[r²SCAN] Cu on the W site at the (103)[010] symmetric tilt grain boundary in C11b WSi2, one solute atom per 1.00 nm² (remark: not checked against measurements): segregation energy from a substitutional site in bulk WSi2 (negative if bound) (most stable site) = -0.88 eV
[r²SCAN] Cl substituting for W at the tetragonal WSi2(110)/Ti-terminated TiN(111) coincidence interface, substituting for W 0.3 Å from the interface plane, one solute atom per 0.71 nm², matched at 4:9 surface cells, rotated by 0.2°, TiN strained by 1.2% and 0.4% (remark: not checked against measurements; an idealized interface, with no sites tried inside the TiN; the solute relaxes over 1 Å off that site): segregation energy from a substitutional site in bulk WSi2 (negative if bound) = -2.59 eV